Computed values

LDA run on Al2 Ga1 Rh3 Th3 [Amm2, #38] (remark: doubtful: it includes the strain energy of another functional's geometry) finished: mixing energy relative to ThRhAl and ThRhGa in the P-62m structure = -3.749 meV per atom